Computed values

When Co5Mo3 [P4/mmm] is calculated with SevenNet-l3i5 (machine-learned potential) (remark: not the ground state; doubtful: it relaxed to a cell whose proportions differ from the given one's by over 8%), the elastic constant C44 is 97.51 GPa and the Poisson's ratio (Hill average) is 0.401.
We ran HSE06 on NiMn4C2As [P-6m2] (remark: doubtful) and found that its elastic constant C44 is 36.58 GPa, its Poisson's ratio (Hill average) is 0.309, its longitudinal speed of sound in a polycrystal is 5.282 km/s, its transverse speed of sound in a polycrystal is 2.775 km/s and its elastic Debye temperature is 402.1 K.
We ran SevenNet-0 (machine-learned potential) on Mg2LuSbO6 [R3] and found that its elastic constant C44 is 81.64 GPa, its Poisson's ratio (Hill average) is 0.281, its longitudinal speed of sound in a polycrystal is 6.372 km/s, its transverse speed of sound in a polycrystal is 3.517 km/s and its elastic Debye temperature is 512.4 K.
We ran PET-OMat-S (machine-learned potential) on In2NaAgS4 [I-42m] and found that its elastic constant C44 is 17.77 GPa, its Poisson's ratio (Hill average) is 0.349, its longitudinal speed of sound in a polycrystal is 4.011 km/s, its transverse speed of sound in a polycrystal is 1.932 km/s and its elastic Debye temperature is 217.8 K.